Calculated properties

* hexagonal Co (P6$_{3}$/mmc, no. 194), random distribution of Si on the Co sublattice, concentration of 3.1 per 100 lattice sites, magnetic moments initialized parallel: LDA on PBEsol geometries average magnitude of the atomic magnetic moments 1.40 μ_B, maximum absolute atomic magnetic moment 1.53 μ_B